When ZnBe4Se5 (I-4m2, #119) is calculated with SevenNet-l3i5 (machine-learned potential), the elastic tensor component C44 is 50.26 GPa, the Voigt-Reuss-Hill Poisson ratio ν_VRH is 0.274, the polycrystalline P-wave velocity is 5.320 km/s, the isotropic aggregate V_S is 2.966 km/s and the Θ_D (elastic) is 370.9 K.
When InAuSc2 (P4/mmm, #123) (pressurized to 1 GPa) is calculated with DFT (LDA), the volume per atom is 19 Å³/atom.
We ran DFT-r2SCAN on Zn2MgSrF8 (Cmmm, #65) and found that its m_e* is 0.53 m_e.
We ran PET-OMat-S (machine-learned potential) on ordered Cs0.5Rb0.5HI2 (I422, #97) and found that its formation energy is -0.9 eV atom⁻¹.